DFT results

Calculations on the gas-phase dissociative electron attachment e⁻ + AlMe(NMe2)2 → Al(NMe2)2⁻ + CH3 with PBE0-D3(BJ)//ωB97X-D3(BJ) (remark: not checked against measurements) yield a thermodynamic threshold (T = 0 K) of 2.36 eV.
With CCSD(T)//ωB97X-D3(BJ), we obtain for the gas-phase ion-pair dissociation e⁻ + HfClBr3 → HfClBr2⁺ + Br⁻ + e⁻ (remark: not checked against measurements) a thermodynamic threshold (T = 0 K) of 8.90 eV.
With r2SCAN-D4//ωB97X-D3(BJ), we obtain for the gas-phase DEA channel GeF(NH2)3 + e⁻ → GeF(NH2)2⁻ + NH2 (remark: not checked against measurements) a thermodynamic threshold (T = 0 K) of 1.50 eV.
Calculations on the gas-phase dissociative electron attachment e⁻ + Te(OH)(OEt) → Te(OEt) + OH⁻ with r2SCAN-D4//ωB97X-D3(BJ) (remark: not checked against measurements) yield a thermodynamic threshold (T = 0 K) of 1.15 eV.
With B2GP-PLYP-D3(BJ)//ωB97X-D3(BJ), we obtain for the gas-phase dissociative electron attachment e⁻ + InCpCl2 → InCpCl + Cl⁻ (remark: not checked against measurements) a thermodynamic threshold (T = 0 K) of 0.11 eV.
Calculations on the gas-phase DEA channel ReO3(OH) + e⁻ → ReO3⁻ + OH with r2SCAN-D4//ωB97X-D3(BJ) (remark: not checked against measurements) yield a thermodynamic threshold (T = 0 K) of 1.48 eV.
With PBE0-D3(BJ)//ωB97X-D3(BJ), we obtain for the gas-phase ion-pair dissociation e⁻ + SiHFI2 → SiFI2⁺ + H⁻ + e⁻ (remark: not checked against measurements) a thermodynamic threshold (T = 0 K) of 10.57 eV.
Calculations on the gas-phase dissociative ionization e⁻ + SiH(OMe)3 → Si(OMe)3 + H⁺ + 2 e⁻ with r2SCAN-D4//ωB97X-D3(BJ) (remark: not checked against measurements) yield a thermodynamic threshold (T = 0 K) of 17.50 eV.
With B2GP-PLYP-D3(BJ)//ωB97X-D3(BJ), we obtain for the gas-phase dissociative electron attachment e⁻ + AlBr3(PMe3) → AlBr2(PMe3) + Br⁻ (remark: not checked against measurements) a thermodynamic threshold (T = 0 K) of 1.31 eV.
Calculations on the gas-phase dissociative ionization e⁻ + SiH3(OSiMe3) → SiH3⁺ + OSiMe3 + 2 e⁻ with B2GP-PLYP-D3(BJ)//ωB97X-D3(BJ) (remark: not checked against measurements) yield a thermodynamic threshold (T = 0 K) of 13.56 eV.
With B2GP-PLYP-D3(BJ)//ωB97X-D3(BJ), we obtain for the gas-phase dissociative electron attachment e⁻ + CF3CH2 → CF3⁻ + CH2 (parent molecule: 2,2,2-trifluoroethyl radical) (remark: not checked against measurements) a thermodynamic threshold (T = 0 K) of 2.86 eV.
Calculations on the gas-phase ion-pair formation e⁻ + SiH3(OSiMe3) → SiH2(OSiMe3)⁺ + H⁻ + e⁻ with r2SCAN-D4//ωB97X-D3(BJ) (remark: not checked against measurements) yield a thermodynamic threshold (T = 0 K) of 9.88 eV.
Calculations on the gas-phase dissociative ionization e⁻ + Al(NMe2)2 → Al(NMe2)⁺ + NMe2 + 2 e⁻ with B2GP-PLYP-D3(BJ)//ωB97X-D3(BJ) (remark: not checked against measurements) yield a thermodynamic threshold (T = 0 K) of 9.80 eV.
With CCSD(T)//ωB97X-D3(BJ), we obtain for dissociative electron capture by Ge(SH) in the gas phase to form Ge⁻ and SH (remark: not checked against measurements) a thermodynamic threshold (T = 0 K) of 1.99 eV.
Calculations on the gas-phase dissociative ionization e⁻ + Hf(OtBu)3 → Hf(OtBu)2⁺ + OtBu + 2 e⁻ with PBE0-D3(BJ)//ωB97X-D3(BJ) (remark: not checked against measurements) yield a thermodynamic threshold (T = 0 K) of 10.68 eV.
With B2GP-PLYP-D3(BJ)//ωB97X-D3(BJ), we obtain for the gas-phase dissociative electron attachment e⁻ + ZnMe(OMe) → ZnMe + OCH3⁻ (remark: not checked against measurements) a thermodynamic threshold (T = 0 K) of 2.24 eV.